{"compound": "CeMgNi", "space_group": "P-62m", "method": "SevenNet-l3i5 (machine-learned potential)", "elastic constant C44 [GPa]": 28.88, "Poisson's ratio (Hill average)": 0.373, "longitudinal speed of sound in a polycrystal [km/s]": 3.777, "transverse speed of sound in a polycrystal [km/s]": 1.702, "elastic Debye temperature [K]": 208.6}